CsGaSb4 (Pnma), temperature: 600, bands: hse06, carriers: electrons, doping: 19; r²SCAN's bands fitted to HSE06's (with spin-orbit coupling); SOC-included HSE06 gap of the input bands: 0.78 eV
trigonal GeSbTe (No. 156), temperature: 300, bands: hse06, carriers: electrons, doping: 19; r²SCAN's bands fitted to HSE06's (with spin-orbit coupling); SOC-included HSE06 gap of the input bands: 0.09 eV
tetragonal LiTlS (No. 129), temperature: 900, bands: hse06, carriers: electrons, doping: 19; r²SCAN's bands fitted to HSE06's (with spin-orbit coupling); SOC-included HSE06 gap of the input bands: 1.46 eV
tetragonal Cu2ZnO4 (No. 141); r²SCAN's bands fitted to HSE06's (with spin-orbit coupling); SOC-included HSE06 gap of the input bands: 2.23 eV
tetragonal KMgSb (No. 129); r²SCAN's bands fitted to HSE06's (with spin-orbit coupling); SOC-included HSE06 gap of the input bands: 1.68 eV
orthorhombic ordered SnTe0.2S0.8 (No. 36), temperature: 600, bands: hse06, carriers: holes, doping: 19; r²SCAN's bands fitted to HSE06's (with spin-orbit coupling); SOC-included HSE06 gap of the input bands: 1.07 eV
triclinic OsMo2Te4 (No. 2), temperature: 600, bands: hse06, carriers: electrons, doping: 19; r²SCAN's bands fitted to HSE06's (with spin-orbit coupling); SOC-included HSE06 gap of the input bands: 0.43 eV
O1-NiO2 (No. 164), temperature: 600, bands: hse06, carriers: electrons, doping: 19; r²SCAN's bands fitted to HSE06's (with spin-orbit coupling); SOC-included HSE06 gap of the input bands: 2.68 eV